Calculated properties

At the optB88-vdW level, the (11-20) surface of MoRu intermetallic (P-6m2) (film thickness 6.8 Å) shows a work function φ of 4.17 eV. According to PBE+D3(BJ), a two-dimensional crystal of bismuth niobium carbide (BiNbC2) (R3m) (number of layers: 4) (remark: doubtful) has a work function φ of 5.65 eV. According to PBE, the (110) surface of ordered TaGa0.5Al0.5 (Pmmm) (film thickness 7.0 Å) has a work function φ of 4.41 eV. According to PBE, the (11-20) surface of LiNiOS (R3m) (film thickness 9.1 Å) has a work function φ of 4.47 eV. At the PBE level, the (001) surface of Ni3Al4 intermetallic (C2/m) (film thickness 4.6 Å) shows a work function φ of 4.39 eV. At the r²SCAN+SOC level, the (001) surface of Ti6GaAl5 intermetallic (C2/m) (film thickness 5.9 Å) shows a work function φ of 4.17 eV. According to PBE, a slab model of the (110) surface of scandium monoselenide (ScSe) (film thickness ~12 Å) has a work function φ of 3.14 eV. According to PBEsol, the (100) surface of platinum nickel silicide (PtNiSi2) (Pmn21) (film thickness 7.0 Å) has a work function φ of 4.74 eV. At the LDA level, a two-dimensional crystal of tungsten rhenium sulfide (WReS4) (C2/m) (number of layers: 2) shows a work function φ of 4.50 eV. At the r2SCAN level, the (100) surface of TaWN2 (Imm2) (5.8 Å film) shows a work function φ of 4.61 eV. According to PBEsol, a slab model of the (110) surface of ruthenium iridium silicide (RuIrSi2) (thickness ≈ 15 Å, Co substituted for the outermost Ru) has a work function φ of 4.94 eV. According to PBEsol, the (100) surface of ordered NiGe0.5Si0.5 (Pmn21) (film thickness 10.1 Å) has a work function φ of 4.79 eV.